crystal, space group, theory, remark, result
Ho6Co2Al intermetallic, Immm, r2SCAN, 4f moments left out, slope of ln(magnetic moment) vs. ln(volume) 8.69; inverse volume compressibility 56.6 GPa
W2Fe3Co, P63/mmc, r2SCAN, -, slope of ln(magnetic moment) vs. ln(volume) 1.20; inverse volume compressibility 230 GPa
Ba2Sr3Au2 intermetallic, C2/m, r2SCAN, -, slope of ln(magnetic moment) vs. ln(volume) -0.57
Hf2Cr3Al intermetallic, R-3m, r2SCAN, -, slope of ln(magnetic moment) vs. ln(volume) 1.95; inverse volume compressibility 90.5 GPa